First-principles data

Q: What does r²SCAN give for BaMnSc2S5 (space group Pmc21)?
A: The density is 3.61 g/cm³, the energy above competing phases is 12 meV/atom and the cohesive energy is 5.16 eV/atom.

Q: What does r2SCAN+U+rVV10 give for Pb₄Fe₃ScO₄(BO₃)₄ (space group P1̄, #2)?
A: The shear modulus is 37 GPa and the Young's modulus is 97 GPa.

Q: What does GGA-PBEsol give for the (20-1) surface of Hf3Co2Pd13Sn2 (space group C2/m)?
A: The surface energy is 1.9 J/m2.

Task: estimate the r2SCAN+U result for Li3MnAl2NbO7 (space group R3m).
Answer: shear modulus 91 GPa and Young's modulus 228 GPa

Q: What does r²SCAN give for the (114) AgAu₂AsS₄ surface (space group I4̄2m, #121) (remark: perhaps lowered by a distortion)?
A: The surface energy is 0.0 J/m2.

Task: estimate the r²SCAN result for Sr₈V₈O₂₃ (space group I4/mmm, #139).
Answer: volume 12 Å³/atom

Task: estimate the r²SCAN result for ordered Ba₁.₅Sr₀.₅ZrReO₆ (space group Pn3̄m, #224).
Answer: bulk modulus 179 GPa

Q: What does r2SCAN+rVV10 give for Zn₃NiS₅ (space group P6̄m2, #187)?
A: The density is 4.21 g/cm³, the energy above competing phases is 320 meV/atom, the cohesive energy is 3.30 eV/atom and the states at Fermi level is 0.42 per eV per atom.

Q: What does r²SCAN give for ZnMn₃O₄ (space group I4̄2m, #121)?
A: The magnetisation with spins free to turn is 0.00 T and the lead of the lowest order, collinear or not, over parallel spins is 218 meV per magnetic atom.

Q: What does r2SCAN+rVV10 give for Fe₂PdS₄ (space group P2/c, #13)?
A: The largest atomic moment is 3.06 μB, the magnetisation is 0.00 T, the size of the spin polarisation at Fermi level is 0.00 % and the lead of parallel spins over the best other order is -469 meV per magnetic atom.

Q: What does r²SCAN give for VNiC (space group P4/nmm)?
A: The magnetic moment is 0.0 μB/atom.

Q: What does r²SCAN give for VPd₆Ga (space group P4/mmm, #123)?
A: The largest atomic moment is 1.58 μB, the magnetisation is 0.00 T, the size of the spin polarisation at Fermi level is 0.00 % and the lead of parallel spins over the best other order is -20 meV per magnetic atom.